r2SCAN meta-GGA predicts that Ba7I2F12 [P-3m1] has an electronic permittivity by r2SCAN of 2.57.

r2SCAN meta-GGA predicts that CsRbBa2Zr2Nb2O12 [P-4m2] has an electronic permittivity by r2SCAN of 5.04.